First-principles data

[r2SCAN] TaNb2VO10 (space group No. 6) (remark: doubtful): mean distance to the closest neighbouring atom = 1.824 Å
[PBE] GeSb2S4, sheet: mean distance to the closest neighbouring atom = 2.660 Å, vertical height h between the lowest and highest atoms = 10.12 Å, lattice constant a = 3.862 Å, mean first-shell distance ⟨R⟩ for the S site = 2.811 Å
[PBE] Mg2CuZnO4 (space group No. 99), at the lattice parameters of Mg2CdZnO4: mean distance to the closest neighbouring atom = 2.207 Å, average Cu-site bond length (6 nearest neighbors) = 2.224 Å
[PBE] In6SSe2Te6, nanosheet, at the lattice parameters of Sb6SSe2Te6: mean distance to the closest neighbouring atom = 2.843 Å, vertical height h between the lowest and highest atoms = 6.841 Å, average In-site bond length (6 nearest neighbors) = 2.981 Å
[PBE+D3(BJ)] AsCl5 (space group P21/c): mean distance to the closest neighbouring atom = 2.202 Å, average As-site bond length (5 nearest neighbors) = 2.207 Å
[LDA] Cl, nanosheet: mean distance to the closest neighbouring atom = 2.538 Å, vertical height h between the lowest and highest atoms = 3.634 Å, lattice constant a = 3.477 Å, b = 3.697 Å, average Cl-site bond length (3 nearest neighbors) = 2.538 Å
[PBEsol] Ag5CuGe2 (space group No. 25), at the lattice parameters of Ag5CuSn2: mean distance to the closest neighbouring atom = 2.839 Å, average Ge-site bond length (12 nearest neighbors) = 2.912 Å
[PBEsol] K2TlScBr6 (space group No. 225), at the lattice parameters of K2TlGaBr6: mean distance to the closest neighbouring atom = 2.894 Å, average Sc-site bond length (6 nearest neighbors) = 2.585 Å
[PBE] WMoSe4, nanosheet, -1.6% in-plane biaxial strain: mean distance to the closest neighbouring atom = 2.533 Å, vertical height h between the lowest and highest atoms = 3.387 Å, minimum first-shell distance around Mo = 2.532 Å, first-shell Mo bond distance (max.) = 2.536 Å
[PBE] Fe3Ni2 (space group No. 123), (100) in-plane biaxial strain of +1.5%, no out-of-plane cell relaxation: mean distance to the closest neighbouring atom = 2.500 Å, minimum first-shell distance around Ni = 2.500 Å, first-shell Ni bond distance (max.) = 2.551 Å
[PBE+D3(BJ)] In2NBr (space group No. 160), at the lattice parameters of In2NI: mean distance to the closest neighbouring atom = 2.546 Å, average Br-site bond length (4 nearest neighbors) = 3.027 Å
[PBE] CoPtGeSi (space group No. 4), uniaxially strained by +2.4% along [100], zero transverse strain: mean distance to the closest neighbouring atom = 2.403 Å, minimum first-shell distance around Pt = 2.387 Å, first-shell Pt bond distance (max.) = 2.983 Å
[rev-vdW-DF2] HgS (space group Cmcm), on the lattice of PbS: mean distance to the closest neighbouring atom = 2.578 Å, average Hg-site bond length (5 nearest neighbors) = 2.907 Å
[r2SCAN] WMo2C3 (space group P-6m2), +2% uniaxial strain along [1-100], other dimensions held: mean distance to the closest neighbouring atom = 2.206 Å, minimum first-shell distance around C = 2.205 Å, first-shell C bond distance (max.) = 2.222 Å
[PBE+D3(BJ)] HfZrTiS6 (space group No. 156), at the lattice parameters of HfZrTiSe6: mean distance to the closest neighbouring atom = 2.534 Å, average S-site bond length (3 nearest neighbors) = 2.534 Å
[PBEsol] AsGa2Al3N6 (space group No. 8), at the lattice parameters of InGa2Al3N6 (remark: doubtful: a control may not isolate what it is meant to, or may not be quite as described): mean distance to the closest neighbouring atom = 1.897 Å, average As-site bond length (4 nearest neighbors) = 2.085 Å
[r²SCAN+rVV10] PbMgS2 (space group No. 187), at the lattice parameters of PbCdS2: mean distance to the closest neighbouring atom = 2.566 Å, average Mg-site bond length (3 nearest neighbors) = 2.412 Å
[PBE] MgHgZn3Se5 (space group No. 8), at the lattice parameters of MgHgZn3S5: mean distance to the closest neighbouring atom = 2.396 Å, average Se-site bond length (4 nearest neighbors) = 2.431 Å
[PBEsol] LaYTaNbO8 (space group No. 3), (001) in-plane biaxial strain of +1.5%, no out-of-plane cell relaxation: mean distance to the closest neighbouring atom = 1.996 Å, minimum first-shell distance around La = 2.398 Å, first-shell La bond distance (max.) = 2.631 Å
[PBEsol] Na2Pt (space group No. 194): mean distance to the closest neighbouring atom = 2.876 Å, lattice constant a = 4.874 Å, length of lattice vector c = 6.000 Å, mean first-shell distance ⟨R⟩ for the Na site = 3.100 Å
[rev-vdW-DF2] TaReS4 (space group P-6m2), on the lattice of TaReSe4: mean distance to the closest neighbouring atom = 2.469 Å, average S-site bond length (3 nearest neighbors) = 2.469 Å
[PBE] Sc2Ru3Pd3C2 (space group No. 115), at the lattice parameters of Sc2Ru3Ni3C2: mean distance to the closest neighbouring atom = 2.151 Å, average Pd-site bond length (2 nearest neighbors) = 1.995 Å
[PBEsol] SrPbHf2O6 (space group No. 38), uniaxially strained by -2.4% along [010], zero transverse strain: mean distance to the closest neighbouring atom = 2.135 Å, minimum first-shell distance around O = 2.016 Å, first-shell O bond distance (max.) = 2.147 Å
[LDA] TaNb (space group No. 65), at the lattice parameters of TaW: mean distance to the closest neighbouring atom = 2.742 Å, average Nb-site bond length (8 nearest neighbors) = 2.757 Å